Ge dangling bond bonded to two Si atoms and one Ge atom near the interface between SiO2 and fully relaxed Si0.25Ge0.75(001), distance from interface 1 into the Si0.25Ge0.75: 0.9 Å by TASK (remark: one site in one model; the same calculation in HSE06 failed its lab check on Si and SiC) → energy of the 0/-1 transition level relative to the valence-band edge of Si0.25Ge0.75 0.06 eV